Calculated properties

bare Cu(111), ordered monolayer of the thiol C12H23F3S (R-SH → RS* + ½ H2, R = 12,12,12-trifluorododecyl), 3.04 molecules per nm², 1 per cell by rev-vdW-DF2 (remark: this kind of calculation missed its lab check; without the metal adatoms that real thiolates bind; such tilts were far too large) → tilt of the tails from the surface normal 59 degrees